According to HSE06 hybrid DFT, orthorhombic cadmium orthostannate (Cd2SnO4) (Pbam) has a theoretical band gap of 2.09 eV.
According to HSE06 hybrid DFT, tetragonal AgAu4Ni (P4/mmm) (under +3% shear between [100] and [001]) has a theoretical band gap of 0.00 eV.
At the evGW@r2SCAN level, chalcopyrite-type ZGP shows a theoretical band gap of 2.07 eV. In the lab, it shows a band gap of 2.2 eV (chalcopyrite, 298 K).
According to HSE06 hybrid DFT, cubic double perovskite strontium aluminum tantalate (4 GPa) has a theoretical band gap of 5.24 eV.